DFT results

With r²SCAN, we obtain for Cd substituting for Ca in rock-salt CaO (Fm-3m) (1 in 16) an a of 4.788 Å, an average distance from the dopant site to its 6 nearest neighbors of 2.410 Å and a per-atom volume change ΔV/V0 of -0.445 %.
Calculations on the neutral Ru vacancy (next to 4 Al and 4 Nb) in TiNb2Ru6Al3 (I4/mmm) (24-atom supercell) with WC yield a density of states N(E) averaged over approximately EF ± 0.4 eV of 0.412 states/eV per atom.
With r²SCAN, we obtain for Hf2BiSb5 (Cm) an avg. distance from Bi to its 3 NNs of 3.069 Å and an avg. distance from Sb to its 3 NNs of 2.992 Å.
With HSE06, we obtain for a Cu2InSn(100) slab (Pmmn) (thickness t = 6.1 Å) (remark: doubtful: it includes the strain energy of another functional's geometry) an E_surf of 0.87 J m-2.
Calculations on a Hg substitutional on Al in AlB4N5 (I-4) (1 out of 4) with DSH yield a calculated width of the largest electronic gap close to EF of 4.406 eV, a calculated ε(lowest unoccupied) − ε(highest occupied) of 0.000 eV, a net μ_spin per cell of 1 μ_B and a maximum site-projected spin moment of 0.147 μ_B.
With BEEF-vdW, we obtain for the neutral Se vacancy (site 3 of 3) in Sc6SnSe5 (C2/m) (36-atom supercell, referenced to the pure elements) (remark: doubtful: it includes the strain energy of another functional's geometry) a ΔEf of 3.63 eV.
Calculations on a Mo substitutional on W (next to 6 Te) in W2V2S5Te3 (P3m1) (1 out of 6) with rev-vdW-DF2 yield a density of states N(E) averaged over approximately EF ± 0.4 eV of 0.385 states/eV per atom, a spin polarization near EF of -20.36 %, a net μ_spin per cell of 4.415 μ_B and a maximum site-projected spin moment of 0.750 μ_B.
Calculations on a (110)-oriented slab of La2AuGe (thickness: approx. 10 Å, indexing: ordered cell, substitution: Ce for outermost La) with PBEsol yield an average nearest-neighbor distance of 3.036 Å, a vertical height h between the lowest and highest atoms of 7.848 Å and a nearest-neighbor distance between a substituted site and the rest of the film of 2.929 Å.
With rVV10, we obtain for Hf2VSnS8 (P2/m) a density of states N(E) averaged over approximately EF ± 0.4 eV of 0.327 states/eV per atom, a spin polarization near EF of 72.03 % and a maximum site-projected spin moment of 1.028 μ_B.
Calculations on the (110) surface of MnRuCoGa (F-43m) (8.2 Å film) with r²SCAN yield a density of states N(E) averaged over approximately EF ± 0.2 eV of 0.772 states/eV per atom, a spin polarization near EF of 17.72 % and a maximum site-projected spin moment of 3.734 μ_B.
With r²SCAN, we obtain for a Bi3Sb2Te2(110) slab (C2/m) (thickness t = 8.5 Å) an average nearest-neighbor distance of 2.886 Å, a slab thickness between the outermost nuclei of 7.614 Å and a shortest interatomic contact of 2.831 Å.
With r²SCAN+D4, we obtain for a neutral Cl interstitial in Cs2SeF2Cl4 (I4/mmm) (36-atom supercell) a net μ_spin per cell of 1 μ_B and a maximum site-projected spin moment of 0.498 μ_B.